* cubic LiTiRhGe (F-43m), in the LiHfRhGe lattice: DFT (PBEsol) bulk modulus B 100 GPa
* orthorhombic Mn2IrCo2AuAl2 (Imma): SevenNet-l3i5 (machine-learned potential) (remark: doubtful: it relaxed to a cell whose proportions differ from the given one's by over 8%) bulk modulus B 180 GPa